Compound & Symmetry & Theory & Result \\
\hline
spinel MgIn2O4 & Fd-3m & DFT-r2SCAN & electron effective mass for density of states calculations 0.28 m_0; effective density of states for electrons at T = 300 K 3.7e+18 cm⁻³; E$_{CB2}$ − E$_{CB1}$ 3.68 eV; m$_{h}$ 3.6 m_0; DOS effective mass m*$_{DOS}$ (holes) 9.1 m_0; N$_{V}$ (300 K) 6.9e+20 cm⁻³ \\
trigonal CHf$_{4}$In$_{2}$P & P$\bar{3}$m1 & DFT-r2SCAN & D(E$_{F}$) 0.38 per eV per atom \\
monoclinic CsF$_{11}$Sb$_{2}$ & P2$_{1}$/c & DFT-r2SCAN & elastic stiffness C44 2.8 GPa; elastic stiffness C55 5.7 GPa; elastic stiffness C66 8.8 GPa; elastic stiffness C15 0.4 GPa; elastic stiffness C25 -0.7 GPa; elastic stiffness C35 1.2 GPa \\
half-Heusler MnNiSb & - & r²SCAN + spin-orbit coupling & orbital contribution to the Mn magnetic moment with spins oriented along the a axis 0.017 μB; orbital contribution to the Ni magnetic moment with spins oriented along the a axis 0.008 μB; orbital contribution to the Sb magnetic moment with spins oriented along the a axis 0.002 μB \\
tetragonal As$_{2}$CaLaRh$_{5}$ & P4/mmm & DFT-r2SCAN & electron occupation of the 5d subshell per lanthanum atom 2.3; centre of gravity of the occupied La 5d states with respect to the Fermi energy -2.45 eV; electron occupation of the 4f subshell per lanthanum atom 0.3; centre of gravity of the occupied La 4f states with respect to the Fermi energy -1.77 eV; electron occupation of the 4d subshell per rhodium atom 8.4; centre of gravity of the occupied Rh 4d states with respect to the Fermi energy -2.24 eV \\
orthorhombic CoNi$_{2}$Pt & Pmm2 & DFT-r2SCAN & CIELAB lightness L* 86; CIELAB red-green coordinate a* 1; CIELAB b* (+ yellow, − blue) 1; CIELAB chroma C* 1 \\
orthorhombic GaNbO$_{4}$ & Pnc2 & DFT-r2SCAN & average Ga Bader charge 2.05 e; average Nb Bader charge 2.88 e; average O Bader charge -1.23 e \\
monoclinic S$_{2}$SeSiY$_{4}$ & P2/m & DFT-r2SCAN & ħω_p (intraband, unscreened) 4.35 eV; minimum principal-axis bare plasma energy ħω_p,min 3.91 eV; lowest plasmon excitation energy 17.18 eV; solar absorptivity of the opaque material 55 %; visible transmittance T$_{vis}$ at a film thickness of 10 nm 54 %; bandwidth of hyperbolic dispersion 0.00 eV \\